r2SCAN predicts that Na2 Ni1 O2 in R-3m has a lattice constant a of 3.103 Å, a cell length c of 25.80 Å, a volumetric mass density of 3.166 g cm⁻³ and an average nearest-neighbor distance ⟨d<sub>NN</sub>⟩ of 2.124 Å.
r2SCAN predicts that zinc blende BeO (at 2 GPa) has a lattice constant a of 3.790 Å, a volumetric mass density of 3.051 g cm⁻³, an average nearest-neighbor distance ⟨d<sub>NN</sub>⟩ of 1.641 Å, a minimum first-shell distance around Be of 1.641 Å, a longest Be–X distance (X = first-shell neighbor) of 1.641 Å and a volume strain ε<sub>V</sub> of -0.886 %. Measurements on BeO (α, P63mc) at ambient pressure find a density of 3.01 g/cm³.
r2SCAN predicts that Ga4 Sr3 in Immm has a lattice constant a of 4.328 Å, a cell parameter along the b axis of 4.786 Å, a cell length c of 19.48 Å, a volumetric mass density of 4.459 g cm⁻³ and an average nearest-neighbor distance ⟨d<sub>NN</sub>⟩ of 2.886 Å.
r2SCAN gives Au3TaTe4 in P-43m a lattice constant a of 6.284 Å, a volumetric mass density of 8.579 g cm⁻³ and an average nearest-neighbor distance ⟨d<sub>NN</sub>⟩ of 2.716 Å.